Si vacancy with added 3 H near the interface of SiO2 on Si(001) (model 3), z = 3.4 Å into Si, with z = 0 at interface 1 by r²SCAN (remark: one site in one model; includes a wider rearrangement of the stack; not checked against measurements) → Eb relative to 3 free H atoms (positive if bound), at fixed charge q = -1 8.93 eV, binding energy (positive if bound) relative to 3 free H atoms (Fermi level at the CBM of Si) 8.93 eV
second transition state in the aqueous cleavage of the Si-O bond of Si(OH)3-OH by H2SO4, 3 further explicit waters, etchant at 1 mol/L, its parts already together, associative path; at this point: Si-O breaks by B3LYP-D4/C-PCM → Si(central)–O(leaving) bond length 2.422 Å, imaginary frequency magnitude 111 1/cm